Simulation summary

Formula	Theory	Remark	Result
palladium diarsenide (110) (Pa-3)/sodium hydride (100) (Fm-3m)	r2SCAN+rVV10	this method failed a lab check: work of separation	work of separation W$_{sep}$ 0.524 J/m²
bismuth oxyselenide (112) (I4/mmm) covered by indium(101) (I4/mmm)	r2SCAN+rVV10 with HSE06 band edges	this method failed a lab check: a barrier's change between two metals on one substrate	φ$_{Bn}$ -0.567 eV; φ$_{Bp}$ 1.51 eV
hafnium germanate (001) (I4$_1$/a) on zinc tungstate (010) (P2/c)	r2SCAN+rVV10 with HSE06 band edges	-	valence band offset (film relative to the substrate) 0.103 eV; conduction band offset (film relative to the substrate) 2.00 eV
strontium chloride (111) (Fm-3m) on SrMg$_2$Bi$_2$(0001) (P-3m1)	r2SCAN+rVV10 with HSE06 band edges	-	valence band offset (film relative to the substrate) -4.96 eV; conduction band offset (film relative to the substrate) 1.12 eV